DFT results

- gas-phase reaction Al(CH3)ClF → AlCl + CH3F: RPBE//PBE0-D3(BJ) (remark: not checked against measurements) molar enthalpy of reaction at 298 K 311.5 kJ/mol
- gas-phase reaction AlH(CH3)I → Al(CH3) + HI: r2SCAN-D4//PBE0-D3(BJ) (remark: the same calculation in ωB97M-V missed its lab check) molar enthalpy of reaction at 298 K 277.9 kJ/mol
- vapor-phase conversion of MoI4 and AlH(CH3)2 into MoHI3 and Al(CH3)2I by exchange of ligands: r2SCAN-D4//ωB97X-D3(BJ) (remark: not checked against measurements) enthalpy change from reactants to products at 298 K -28.9 kJ/mol
- gas-phase reaction BeEt2 → BeHEt + C2H4: r2SCAN-D4//PBE0-D3(BJ) (remark: not checked against measurements) reaction enthalpy change, ΔH_rxn (298 K) 131.4 kJ/mol
- gas-phase reaction cyclo[C(CH(CH3)2)CH2CH2C(CH3)CHCH] → cyclo[C(CH(CH3)2)CHCH2C(CH2)CHCH] + H2: rev-vdW-DF2//PBE0-D3(BJ) (remark: not checked against measurements) molar enthalpy of reaction at 298 K 102.5 kJ/mol
- the gas-phase reaction Al(CH3CH(CH2)CH3)2(CH3O) → Al(CH3CH(CH2)CH3)2 + CH3O: ωB97M(2)//PBE0-D3(BJ) (remark: not checked against measurements) molar enthalpy of reaction at 298 K 487.7 kJ/mol
- formation of RuH(NH2)Cl2(CO)2 from RuCl2(CO)2 and NH3 by gas-phase oxidative addition: ωB97M-V//ωB97X-D3(BJ) (remark: this method missed its lab check on transition metals' reaction enthalpies) enthalpy change from reactants to products at 298 K 56.8 kJ/mol, ΔrG(100 °C, 1 bar) 113.1 kJ/mol, ΔrG(200 °C, 1 bar) 127.9 kJ/mol, ΔrG(300 °C, 1 bar) 142.4 kJ/mol, ΔrG(400 °C, 1 bar) 156.7 kJ/mol
- gas-phase reaction BH2OC(CH3)(CHC(CH3)(O)) → CH3C(O)CHCCH2 + BH2OH: CCSD(T)//PBE0-D3(BJ) (remark: not checked against measurements) molar enthalpy of reaction at 298 K 194.7 kJ/mol
- gas-phase reaction HCl + Si(OCH3)(OSiH3)3 → CH3OH + SiCl(OSiH3)3, second reactant: a molecular model of a methoxy group; surface modeled: silica: PW6B95-D3(BJ)//ωB97X-D3(BJ) (remark: not checked against measurements) enthalpy change from reactants to products at 298 K 16.9 kJ/mol
- vapor-phase conversion of RhH(CO)4 and Al(CH3)3 into Rh(CH3)(CO)4 and AlH(CH3)2 by exchange of ligands: ωB97M-V//ωB97X-D3(BJ) (remark: not checked against measurements) enthalpy change from reactants to products at 298 K 77.2 kJ/mol, ΔrG(100 °C, 1 bar) 78.0 kJ/mol, ΔrG(200 °C, 1 bar) 77.9 kJ/mol, ΔrG(300 °C, 1 bar) 77.8 kJ/mol, ΔrG(400 °C, 1 bar) 77.7 kJ/mol
- the gas-phase ligand exchange InF3 + AlH(CH3)2 → InHF2 + Al(CH3)2F: r2SCAN-D4//ωB97X-D3(BJ) (remark: not checked against measurements) enthalpy change from reactants to products at 298 K -181.7 kJ/mol
- the gas-phase oxygen transfer MoOF4 + CO → MoF4 + CO2: PW6B95-D3(BJ)//ωB97X-D3(BJ) (remark: the same calculation in ωB97M-V missed its lab check on transition metals' reaction enthalpies) enthalpy change from reactants to products at 298 K 0.4 kJ/mol
- insertion channel of the gas-phase SiH2 + VOCl3 reaction leading to VO(SiH2Cl)Cl2: r2SCAN-D4//ωB97X-D3(BJ) (remark: the same calculation in ωB97M-V missed its lab check on transition metals' reaction enthalpies; a species has a lower, rearranged form) enthalpy change from reactants to products at 298 K -213.2 kJ/mol
- gas-phase reaction Si(OCH3)3(CH2CH2CH3) + cyclo[OSiH2OSiH2OSiH2OSiH2] → Si(OCH3)2(CH2CH2CH3)(OSiH2OSiH2OSiH2OSiH2OCH3), second reactant: a molecular model of a siloxane ring of four Si; surface modeled: silica: PW6B95-D3(BJ)//ωB97X-D3(BJ) (remark: not checked against measurements) enthalpy change from reactants to products at 298 K -43.1 kJ/mol
- vapor-phase conversion of Al(C2H5)3 and Al(CH3)3 into Al(C2H5)2(CH3) and Al(C2H5)(CH3)2 by exchange of ligands: PW6B95-D3(BJ)//ωB97X-D3(BJ) (remark: not checked against measurements) enthalpy change from reactants to products at 298 K -0.3 kJ/mol
- gas-phase reaction SnF4 + H2O → SnF3(OH) + HF: PBE0-D3(BJ) (remark: not checked against measurements) reaction enthalpy change, ΔH_rxn (298 K) 14.9 kJ/mol, ΔS(298 K, 1 bar) for the reaction 19 J/(mol K)
- gas-phase reaction La(OMe)3 + H2O → La(OH)(OMe)2 + MeOH: r2SCAN-D4//PBE0-D3(BJ) (remark: not checked against measurements) reaction enthalpy change, ΔH_rxn (298 K) 7.4 kJ/mol
- gas-phase reaction NbI5 + H2O → NbI4(OH) + HI: ωB97M(2)//PBE0-D3(BJ) (remark: not checked against measurements) reaction enthalpy change, ΔH_rxn (298 K) 5.0 kJ/mol
- gas-phase reaction Mo(N(CH3)2)4 → Mo(CH3NCH2)(N(CH3)2)2 + HN(CH3)2: optB88-vdW//PBE0-D3(BJ) (remark: not checked against measurements) molar enthalpy of reaction at 298 K 164.0 kJ/mol
- gas-phase reaction cyclo[CH2CH2CH2CH2CHCH] → cyclo[CH2CH2CHCH2CHCH] + H: CCSD(T)//PBE0-D3(BJ) (remark: not checked against measurements) molar enthalpy of reaction at 298 K 413.2 kJ/mol
- the gas-phase reaction As(OMe)3 → AsH(OMe)2 + HCHO: ωB97M-V//PBE0-D3(BJ) (remark: not checked against measurements) reaction enthalpy change, ΔH_rxn (298 K) 129.8 kJ/mol, Gibbs free energy change of the reaction at 298 K and 1 bar 84 kJ/mol, Gibbs free energy change of the reaction at 500 K and 1 bar 51 kJ/mol, Gibbs free energy change of the reaction at 700 K and 1 bar 18 kJ/mol
- gas-phase reaction NbCl4 → NbCl3 + Cl: rev-vdW-DF2//PBE0-D3(BJ) (remark: not checked against measurements) molar enthalpy of reaction at 298 K 423.3 kJ/mol
- the gas-phase reaction Mo(CO)6 → Mo(CO)5 + CO: CCSD(T)//PBE0-D3(BJ) (remark: the same calculation in ωB97M-V missed its lab check) molar enthalpy of reaction at 298 K 159.4 kJ/mol
- formation of MoH(NH2)Br4 from MoBr4 and NH3 by gas-phase oxidative addition: PBE0-D3(BJ)//ωB97X-D3(BJ) (remark: the same calculation in ωB97M-V missed its lab check on transition metals' reaction enthalpies) enthalpy change from reactants to products at 298 K 96.1 kJ/mol
- the gas-phase oxidative addition Ir(acac)(cod) + HI → IrH(acac)(cod)I, acac: acetylacetonate, cod: 1,5-cyclooctadiene: PBE0-D3(BJ)//ωB97X-D3(BJ) (remark: the same calculation in ωB97M-V missed its lab check on transition metals' reaction enthalpies) enthalpy change from reactants to products at 298 K -88.9 kJ/mol
- gas-phase reaction Hhfac → CF3C(OH)CHCO + CF3, Hhfac: hexafluoroacetylacetone (enol), hfac: hexafluoroacetylacetonate: CCSD(T)//PBE0-D3(BJ) (remark: not checked against measurements) molar enthalpy of reaction at 298 K 382.3 kJ/mol
- gas-phase proton-transfer reaction Ir(CH2CHCH2)(CO)3 + HCOOH → Ir(HCOO)(CO)3 + CH3CHCH2: PW6B95-D3(BJ)//ωB97X-D3(BJ) (remark: the same calculation in ωB97M-V missed its lab check on transition metals' reaction enthalpies) enthalpy change from reactants to products at 298 K -22.2 kJ/mol
- gas-phase reaction HfCpCl3 + cyclo[NHSiH2NHSiH2] → Hf(cyclo[NSiH2NHSiH2])Cl3 + CpH, second reactant: a molecular model of a silazane ring of two Si; surface modeled: silicon nitride: PW6B95-D3(BJ)//ωB97X-D3(BJ) (remark: not checked against measurements; a structure keeps a stray imaginary mode) enthalpy change from reactants to products at 298 K 70.9 kJ/mol
- the gas-phase reaction Ir(CH2CHCH2)(CO)3 → Ir(CH2CHCH2)(CO)2 + CO: CCSD(T)//PBE0-D3(BJ) (remark: not checked against measurements) molar enthalpy of reaction at 298 K 61.7 kJ/mol
- the gas-phase ligand exchange Si(CH3)3(N(CH3)2) + AlH3 → SiH(CH3)2(N(CH3)2) + AlH2(CH3): CCSD(T)//ωB97X-D3(BJ) (remark: not checked against measurements) enthalpy change from reactants to products at 298 K 3.5 kJ/mol
- gas-phase silyl group transfer between MoCl4 and SiH2Cl2 producing Mo(SiHCl2)Cl3 and HCl: ωB97M-V//ωB97X-D3(BJ) (remark: not checked against measurements) enthalpy change from reactants to products at 298 K 69.9 kJ/mol, ΔrG(100 °C, 1 bar) 73.4 kJ/mol, ΔrG(200 °C, 1 bar) 75.0 kJ/mol, ΔrG(300 °C, 1 bar) 76.7 kJ/mol, ΔrG(400 °C, 1 bar) 78.3 kJ/mol
- gas-phase oxidative addition Ru(chd)(CO)2 + H2O → RuH(chd)(OH)(CO)2, chd: 1,3-cyclohexadiene: ωB97M-V//ωB97X-D3(BJ) (ωB97X-V for some structures) (remark: this method missed its lab check on transition metals' reaction enthalpies; a species has a lower, rearranged form) enthalpy change from reactants to products at 298 K 1.2 kJ/mol, ΔrG(100 °C, 1 bar) 53.9 kJ/mol, ΔrG(200 °C, 1 bar) 68.1 kJ/mol, ΔrG(300 °C, 1 bar) 82.0 kJ/mol, ΔrG(400 °C, 1 bar) 95.7 kJ/mol